{"formula": "F6 Fe1 Sn2", "sg": "C2", "xc": "r2SCAN+U", "net magnetic moment μ [μ_B/atom]": 0.0}
{"formula": "Sr2LaTi2O7", "sg": "I4mm", "xc": "DFT (r2SCAN)", "remark": "the magnetic order is undecided", "net magnetic moment μ [μ_B/atom]": 0.0}
{"formula": "Br1 F2 Na1", "sg": "I-4m2", "xc": "DFT (r2SCAN)", "net magnetic moment μ [μ_B/atom]": 0.0}
{"formula": "SrMgSnS4", "sg": "I-4", "xc": "DFT (PBE)", "net magnetic moment μ [μ_B/atom]": 0.0}
{"formula": "O6 Pb3 W1", "sg": "P2_1/m", "xc": "DFT (PBE)", "net magnetic moment μ [μ_B/atom]": 0.0}
{"formula": "Al1 Co1 Ti2", "sg": "Fm-3m", "xc": "DFT (PBE)", "net magnetic moment μ [μ_B/atom]": 0.0}
{"formula": "CoRuO4", "sg": "Cmmm", "xc": "r2SCAN+U", "net magnetic moment μ [μ_B/atom]": 0.0}
{"formula": "Ba1 Cu1 Ni1 O3", "sg": "P-1", "xc": "DFT (r2SCAN)", "remark": "the magnetic order is undecided", "net magnetic moment μ [μ_B/atom]": 0.0}
{"formula": "Au2 Mn6 Sn1", "sg": "Fmmm", "xc": "DFT (r2SCAN)", "net magnetic moment μ [μ_B/atom]": 0.0}
{"formula": "Au2 Cl6 Re1", "sg": "Fm-3m", "xc": "DFT (r2SCAN)", "net magnetic moment μ [μ_B/atom]": 0.0}
{"formula": "LiSc2GeSi", "sg": "Cmmm", "xc": "DFT (PBE)", "net magnetic moment μ [μ_B/atom]": 0.0}
{"formula": "Ca2La3Pb3I", "sg": "P63/mcm", "xc": "DFT (PBE)", "net magnetic moment μ [μ_B/atom]": 0.0}
{"formula": "YF5", "sg": "Cmmm", "xc": "DFT (PBE)", "net magnetic moment μ [μ_B/atom]": 0.0}
{"formula": "Bi2 O3", "sg": "Fd-3m", "xc": "DFT (r2SCAN)", "net magnetic moment μ [μ_B/atom]": 0.0}
{"formula": "B1 H4 Li1", "sg": "P4_2/nmc", "xc": "r2SCAN+rVV10", "net magnetic moment μ [μ_B/atom]": 0.0}
{"formula": "KNa2Cu3Te3", "sg": "P63/mmc", "xc": "r2SCAN+rVV10", "net magnetic moment μ [μ_B/atom]": 0.0}
{"formula": "Cl2 I2 Nb1", "sg": "Immm", "xc": "r2SCAN+rVV10", "net magnetic moment μ [μ_B/atom]": 0.0}
{"formula": "VReBr6", "sg": "P-31m", "xc": "r2SCAN+U+rVV10", "net magnetic moment μ [μ_B/atom]": 0.0}
{"formula": "Li2 O4 Sr1 Ti1", "sg": "I-42m", "xc": "hybrid DFT (HSE06)", "net magnetic moment μ [μ_B/atom]": 0.0}
{"formula": "MnSeI", "sg": "C2/m", "xc": "r2SCAN+rVV10", "remark": "the magnetic order is undecided", "net magnetic moment μ [μ_B/atom]": 1.3}
{"formula": "TlAuUNTe", "sg": "P4/nmm", "xc": "DFT (r2SCAN)", "remark": "the magnetic order is undecided", "net magnetic moment μ [μ_B/atom]": 0.0}
{"formula": "B1 Pt2 Y1", "sg": "P6_222", "xc": "DFT (r2SCAN)", "net magnetic moment μ [μ_B/atom]": 0.0}
{"formula": "RbAs", "sg": "P212121", "xc": "r2SCAN+rVV10", "net magnetic moment μ [μ_B/atom]": 0.0}
{"formula": "Cr1 F6 Nb1", "sg": "I4/m", "xc": "r2SCAN+U", "net magnetic moment μ [μ_B/atom]": 0.6}